First-principles data

| formula | method | remark | E_m(Sc_Ru–V_Ru) along [1-210] [eV] | E_m(Sc_Ru–V_Ru) along [10-1-1] [eV] |
|---|---|---|---|---|
| Sc diffusion along the (10-12)[1-210] symmetric tilt grain boundary in hcp Ru | r2SCAN | this method missed its lab check | 2.46 | 3.28 |